DFT results

1. the reactant complex of the gas-phase oxidative addition Ni(CO)3 + Si2H6 → Ni(SiH3)2(CO)3, singlet: ωB97X-D3(BJ) length of the silicon–silicon bond that breaks during the reaction 2.32 angstrom, Mayer BO for the Si-Si bond that undergoes cleavage 0.93, Ni–Si distance for the shorter bond formed in the reaction 2.51 angstrom, Mayer bond order (MBO) of the shorter Ni–Si bond made in the reaction 0.39, nickel–silicon distance of the longer bond formed during the reaction 3.50 angstrom, Ni–Si bond order (Mayer) for the longer of the bonds formed in the reaction 0.05
2. the second intermediate in the aqueous cleavage of the Si-Si bond of Si(OSiH3)2(SiH3)-SiH3 (a cluster model of silicon under its native oxide) by F⁻, 3 further explicit waters, etchant at 1 mol/L, associative path; at this point: with the bond broken and a new group on the center: B3LYP-D4/C-PCM length of the Si–Si bond to the leaving group 4.072 angstrom, internuclear separation R(Si–F) of the new bond 1.627 angstrom, entering group–reaction centre–leaving group bond angle 171 deg